Computed values

With GGA-PBEsol, we obtain for LaNaOSe (P4/nmm, No. 129) an ε(0) of 18.
With SG4, we obtain for Sn5Si7 (tin silicide) (Cm, No. 8) a formation energy per atom of 0.2 eV atom⁻¹.
Calculations on Ba3SnS4 (barium tin sulfide) (Pmm2, No. 25) (at 2 GPa) with HSE12s+SOC yield a calculated E_g^dir of 1.093 eV.
Calculations on ScGa2Al2N5 (R3m) (-0.5% biaxial strain in the (0001) plane) with r²SCAN yield a V/N of 11 Å3/atom.
Calculations on Ga5P2As2Sb (R3m, No. 160) with PET-OMAD-S (machine-learned potential) yield a G_VRH of 35.85 GPa, a Young's modulus (Voigt–Reuss–Hill average) of 90.86 GPa, an elastic modulus C11 of 118.3 GPa, an elastic modulus C12 of 41.52 GPa, an elastic modulus C13 of 33.44 GPa and an elastic modulus C33 of 132.5 GPa.
Calculations on TaNb2Mo2Rh intermetallic (I4mm, No. 107) with r²SCAN yield a N(E) within ~0.4 eV of E_F of 0.648 states/eV per atom, a highest phonon frequency at q = 0 for the cell used in the calculation of 264.2 cm⁻¹ and a formation energy referenced to the P4/mmm phases of Ta3Mo2Rh and Nb3Mo2Rh of 0.473 meV atom⁻¹.
Calculations on PdAu2Zn (P4mm) with GGA-PBEsol (remark: without LO-TO splitting) yield a maximum zone-center phonon frequency (no LO-TO splitting) of 207 cm⁻¹.
With PET-MAD-S 1.6 (machine-learned potential), we obtain for Au2HgGeTe4 (I-42m, No. 121) (-1% uniaxial strain along [100]) a lowest optical phonon frequency at Γ (imaginary shown as negative) of 12.00 cm⁻¹.
With LDA, we obtain for CaTi2Ir3 (P4/mmm) (remark: doubtful: it includes the strain energy of another functional's geometry) a formation energy per atom of -0.7 eV atom⁻¹.
With r²SCAN, we obtain for Li2TlAsI6 (R-3, No. 148) (+1% uniaxial strain along [0001]) a cell length a of 7.353 angstrom, a lattice parameter c of 24.54 angstrom, a mass per unit volume of 4.573 g/cm3, an avg. NN distance r_NN of 2.963 angstrom, a distance from arsenic to the closest atom in its first coordination shell of 2.885 angstrom and a longest center-to-vertex distance in the As coordination polyhedron of 2.885 angstrom.
Calculations on Sn2PtSe6 (tin platinum selenide) (P-31m, No. 162) (+1.5% biaxial strain in the (0001) plane) with rev-vdW-DF2 yield a calculated band gap of 0.2 eV.
With HSE, we obtain for ZrNb2W3 intermetallic (P4/mmm, No. 123) a lowest optical phonon frequency at Γ (imaginary shown as negative) of 52.76 cm⁻¹.
With GGA-PBEsol, we obtain for TaMnIrAl intermetallic (F-43m, No. 216) (+1.5% uniaxial strain along [111]) a V/N of 14 Å3/atom.
With mBEEF, we obtain for GdGa3O6 (gadolinium gallium oxide) (C2/m, No. 12) a maximum spin magnetic moment on a single atom of 6.821 μB.
Calculations on CaMo2O5 (calcium molybdenum oxide) (P2_1/m, No. 11) (+3% biaxial strain in the (100) plane, other dimensions held) with PET-MAD-S 1.6 (machine-learned potential) yield a lowest optical phonon frequency at Γ (imaginary shown as negative) of 78.55 cm⁻¹.
Calculations on LiZrIrPb intermetallic (F-43m, No. 216) (on the lattice of LiZrIrSn) with DD-PBE0 yield a calculated band gap of 1.8 eV.
With PET-OMat-S (machine-learned potential), we obtain for NiSiGe (Pmn2_1, No. 31) (on the lattice of PtSiGe) a lowest optical phonon frequency at Γ (imaginary shown as negative) of 58.14 cm⁻¹.
With optB88-vdW, we obtain for CuPd2In intermetallic (Fm-3m, No. 225) a V/N of 16 Å3/atom.
With HSE, we obtain for infinite-layer LaNiO2 a N(E) within ~0.4 eV of E_F of 0.062 states/eV per atom, a spin polarization ratio near the Fermi energy of 55.24 % and a maximum spin magnetic moment on a single atom of 1.023 μB.
With GGA-PBEsol, we obtain for copper germanium sulfide (Cmc2_1, No. 36) an effective mass of electrons of 0.08 m₀.
Calculations on Ca2CuO2I (R-3m) with GGA-PBEsol yield an elastic modulus C13 of 32.78 GPa, an elastic modulus C33 of 105.4 GPa, an elastic modulus C44 of 19.33 GPa, a Poisson's ratio (Voigt–Reuss–Hill average) of 0.312, a polycrystalline longitudinal elastic wave velocity v_l of 4.717 km s⁻¹ and a transverse acoustic velocity v_T in polycrystalline form of 2.466 km s⁻¹.
Calculations on Pt2AuAg3 (P4/mmm) (at 3 GPa) with GGA-PBEsol (remark: without LO-TO splitting) yield a maximum zone-center phonon frequency (no LO-TO splitting) of 194 cm⁻¹.
Calculations on NiAu2Sn2 (P-6m2) with HSE yield a formation energy per atom of -0.1 eV atom⁻¹.
With PET-MAD-S 1.6 (machine-learned potential), we obtain for MgScPtZn intermetallic (F-43m, No. 216) a lowest optical phonon frequency at Γ (imaginary shown as negative) of 93.13 cm⁻¹.